Computed values

Task: estimate the PBE+D3(BJ) result for zincblende beryllium selenide (F4̄3m, #216).
Answer: theoretical maximum bandgap in the neighbourhood of the Fermi energy 3.799 eV and theoretical HOMO-LUMO gap 3.799 eV
In experiments on BeSe (F-43m), the band gap is 4.0 eV.